Simulation summary

Formula & Space group & System & Functional & Result \\
\hline
rhombohedral tungsten(IV) sulfide & - & 2D slab, 3L & PBE+D3(BJ) & mean distance to the nearest neighbour 2.409 Å; height between the outermost atoms 15.27 Å; mean spacing of the layers 6.059 Å \\
La4N2Se3 & Pnnm & (100) surface, 7.2 Å film & DFT (PBE) & mean distance to the nearest neighbour 2.566 Å; distance between the film's outermost nuclei 9.000 Å; shortest distance between two atoms 2.283 Å \\
Pb3SSeTe & P3m1 & (11-20) slab, 6.6 Å thick & DFT (PBE) & mean distance to the nearest neighbour 2.794 Å; distance between the film's outermost nuclei 4.721 Å; shortest distance between two atoms 2.541 Å \\
NbTaC2 & R-3m & (11-20) slab, 9.4 Å thick & DFT-LDA & mean distance to the nearest neighbour 2.138 Å; distance between the film's outermost nuclei 7.806 Å; shortest distance between two atoms 2.059 Å \\
anatase-type zirconium(IV) oxide & - & (001) slab, 13.3 Å thick & DFT (PBEsol) & mean distance to the nearest neighbour 2.066 Å; distance between the film's outermost nuclei 11.65 Å; shortest distance between two atoms 2.060 Å \\
Mo2Hf2CN & Cmmm & (100) slab, 13.9 Å thick & DFT (PBEsol) & mean distance to the nearest neighbour 2.113 Å; distance between the film's outermost nuclei 12.99 Å; shortest distance between two atoms 1.988 Å \\
CdAg2 & Immm & (100) slab, 9.1 Å thick & DFT (PBE) & mean distance to the nearest neighbour 2.895 Å; distance between the film's outermost nuclei 7.653 Å; shortest distance between two atoms 2.860 Å \\
WNbO4 & I-4m2 & (100) slab, 8.0 Å thick & DFT (PBE) & mean distance to the nearest neighbour 1.942 Å; distance between the film's outermost nuclei 7.463 Å; shortest distance between two atoms 1.850 Å \\